First-principles data

| Crystal | Space group | System | Method | Remark | Result |
|---|---|---|---|---|---|
| Al3Ti | I4/mmm | Cd diffusion by exchange with a vacancy, Al sublattice, paired with V_Al, rich limits at the elemental references or the onset of spontaneous vacancy formation, other compounds not considered | r2SCAN | this method missed its lab check; an upper bound; diffusion in real samples may be far faster | diffusion activation energy at the equilibrium vacancy concentration under Ti-rich conditions 2.80 eV; diffusion activation energy at the equilibrium vacancy concentration under Al-rich conditions 3.38 eV |
| MoN | Pnma | Na diffusion by exchange with a vacancy, on the Mo site, paired with a V_Mo, axes b < c < a, rich limits from the pure elements or spontaneous vacancy formation, competing phases ignored | optB86b-vdW on r2SCAN geometries | the same calculation in r2SCAN missed its lab check; the perfect host can distort, which makes this less sure; a structure wasn't relaxed in its final electronic state; diffusion in real samples may be far faster | diffusion activation energy at the equilibrium vacancy concentration under Mo-rich conditions 3.79 eV; diffusion activation energy at the equilibrium vacancy concentration under N-rich conditions 2.72 eV |
| OsAl | Pm-3m | Cu migration by the vacancy mechanism, on Os's site, paired with a vacancy of Os, rich limits set by the pure elements or spontaneous vacancies, ignoring other compounds | optB86b-vdW on r2SCAN geometries | the same calculation in r2SCAN missed its lab check; an upper bound; diffusion in real samples may be far faster | diffusion activation energy at the equilibrium vacancy concentration under Os-rich conditions 4.08 eV; diffusion activation energy at the equilibrium vacancy concentration under Al-rich conditions 3.34 eV |
| HfN | Fm-3m | Mg diffusion by exchange with a vacancy, Hf sublattice, paired with V_Hf, rich limits at the elemental references or the onset of spontaneous vacancy formation, other compounds not considered | r2SCAN | this method missed its lab check; diffusion in real samples may be far faster | diffusion activation energy at the equilibrium vacancy concentration under Hf-rich conditions 5.30 eV; diffusion activation energy at the equilibrium vacancy concentration under N-rich conditions 4.42 eV |
| NbSi2 | P6_222 | Ga diffusion by exchange with a vacancy, Si sublattice, paired with V_Si, rich limits at the elemental references or the onset of spontaneous vacancy formation, other compounds not considered | RPBE on r2SCAN geometries | the same calculation in r2SCAN missed its lab check; diffusion in real samples may be far faster | diffusion activation energy at the equilibrium vacancy concentration under Nb-rich conditions 2.19 eV; diffusion activation energy at the equilibrium vacancy concentration under Si-rich conditions 2.98 eV |
| HfC | Fm-3m | Na migration by the vacancy mechanism, on Hf's site, paired with a vacancy of Hf, rich limits set by the pure elements or spontaneous vacancies, ignoring other compounds | optB86b-vdW on r2SCAN geometries | the same calculation in r2SCAN missed its lab check; a lower path may be missing; diffusion in real samples may be far faster | diffusion activation energy at the equilibrium vacancy concentration under Hf-rich conditions 11.07 eV; diffusion activation energy at the equilibrium vacancy concentration under C-rich conditions 9.65 eV |
| ZrB2 | P6/mmm | Y diffusion by exchange with a vacancy, Zr sublattice, paired with V_Zr, rich limits at the elemental references or the onset of spontaneous vacancy formation, other compounds not considered | PBEsol on r2SCAN geometries | the same calculation in r2SCAN missed its lab check; may not be converged with the cell's size; diffusion in real samples may be far faster | diffusion activation energy at the equilibrium vacancy concentration under Zr-rich conditions 11.97 eV; diffusion activation energy at the equilibrium vacancy concentration under B-rich conditions 8.73 eV |
| Al3Ru2 | I4/mmm | Ni diffusion by exchange with a vacancy, Ru sublattice, paired with V_Ru, rich limits at the elemental references or the onset of spontaneous vacancy formation, other compounds not considered | RPBE on r2SCAN geometries | the same calculation in r2SCAN missed its lab check; an upper bound; diffusion in real samples may be far faster | diffusion activation energy at the equilibrium vacancy concentration under Ru-rich conditions 5.16 eV; diffusion activation energy at the equilibrium vacancy concentration under Al-rich conditions 3.48 eV |
| RhSi | Pnma | Hf diffusion by exchange with a vacancy, Rh sublattice, paired with V_Rh, lattice parameters b < a < c, rich limits at the elemental references or the onset of spontaneous vacancy formation, other compounds not considered | r2SCAN | this method missed its lab check; may not be converged with the cell's size; an upper bound; diffusion in real samples may be far faster | diffusion activation energy at the equilibrium vacancy concentration under Rh-rich conditions 5.52 eV; diffusion activation energy at the equilibrium vacancy concentration under Si-rich conditions 3.83 eV |
| ZrC | Fm-3m | Pd diffusion by exchange with a vacancy, C sublattice, paired with V_C, rich limits at the elemental references or the onset of spontaneous vacancy formation, other compounds not considered | PBEsol on r2SCAN geometries | the same calculation in r2SCAN missed its lab check; diffusion in real samples may be far faster | diffusion activation energy at the equilibrium vacancy concentration under Zr-rich conditions 2.86 eV; diffusion activation energy at the equilibrium vacancy concentration under C-rich conditions 3.83 eV |
| MoP | P-6m2 | Zn diffusion by exchange with a vacancy, Mo sublattice, paired with V_Mo, rich limits at the elemental references or the onset of spontaneous vacancy formation, other compounds not considered | optB86b-vdW on r2SCAN geometries | the same calculation in r2SCAN missed its lab check; a structure wasn't relaxed in its final electronic state; a saddle isn't fully relaxed; diffusion in real samples may be far faster | diffusion activation energy at the equilibrium vacancy concentration under Mo-rich conditions 5.82 eV; diffusion activation energy at the equilibrium vacancy concentration under P-rich conditions 4.45 eV |
| Mo3Si | Pm-3n | Bi diffusion by exchange with a vacancy, Mo sublattice, paired with V_Mo, rich limits at the elemental references or the onset of spontaneous vacancy formation, other compounds not considered | r2SCAN | this method missed its lab check; an upper bound; diffusion in real samples may be far faster | diffusion activation energy at the equilibrium vacancy concentration under Mo-rich conditions 3.72 eV; diffusion activation energy at the equilibrium vacancy concentration under Si-rich conditions 3.28 eV |